Simulation summary

With PBEsol + Landauer transport, we obtain for the hcp Ru(0001) / Si-terminated fluorite NiSi2(111) junction (stacking from bottom to top, 13:7 coincidence cell, strain ≤ 1.7%, close-packed rows rotated by 5° from one crystal to the next) (remark: the same calculation in r2SCAN missed its lab check on sharp joins of pure metals; an idealized interface) a RA of 2.32 fΩ m², an electron reflection coefficient R (mean), bottom Ru side incidence of 82.1 %, a mean electron reflection probability, upper NiSi$_{2}$ side of 55.4 % and a Landauer conductance per unit area of 0.2969 ×10¹⁵ S/m².